DFT results

[rVV10] tetragonal Mn1 Si1 Y1 (P4/nmm, #129), at the lattice parameters of LaMnSi: theoretical band gap = 0.00 eV
[DFT-LDA] rhombohedral ordered Cd0.6Hg0.4S (R3m, #160) (remark: doubtful: the gap is so narrow that the bands may be crossed or inverted): theoretical band gap = 0.02 eV
[r²SCAN] monoclinic ordered Mg0.4Zn0.4Cd0.2S (Cm, #8): theoretical band gap = 2.70 eV
[BEEF-vdW] LaYTl2Te2S2 (P2/m): theoretical band gap = 0.89 eV
[AM05] trigonal As1 Bi1 Ga1 In1 (P3m1, #156), at the lattice parameters of InGaPBi: theoretical band gap = 0.00 eV
[HSE] monoclinic Al1 C1 Fe2 La2 Si1 (Cm, #8): theoretical band gap = 0.00 eV
[r²SCAN] monoclinic ordered ZnGa0.5Al0.5 (C2/m, #12), at 16 GPa: theoretical band gap = 0.00 eV
[DFT-LDA] NaLi5 (P-62m): theoretical band gap = 0.00 eV
[GW (G₀W₀@PBE)] Ba3SrO3 (R3m): theoretical band gap = 0.49 eV
[r²SCAN] L12 TiCo3 (Pm-3m), +1.5% biaxial strain in the (001) plane, other dimensions held (remark: doubtful): theoretical band gap = 0.00 eV
[HISS] cubic Nb1 W3 (Pm-3n, #223): theoretical band gap = 0.00 eV
[r²SCAN] orthorhombic As1 In6 Sb5 (Pmm2, #25): theoretical band gap = 0.00 eV